{"formula": "YSeI", "sg": "Pmmn", "case": "-3% (001) biaxial strain", "xc": "DFT (LDA)", "remark": "without LO-TO splitting", "maximum zone-center phonon frequency (no LO-TO splitting) [1/cm]": 245}
{"formula": "ordered Zr0.5Ti0.5N", "sg": "P-6m2", "xc": "OFR2", "volume [A^3/atom]": 10.7}
{"formula": "ordered CdIn1.5Ga0.5O4", "sg": "R-3m", "xc": "DFT (PBEsol)", "electron effective mass m* [m0]": 0.16}
{"formula": "Ag2ZnPbTe4", "sg": "I-42m", "xc": "SevenNet-l3i5 (machine-learned potential)", "remark": "without LO-TO splitting", "maximum zone-center phonon frequency (no LO-TO splitting) [1/cm]": 162}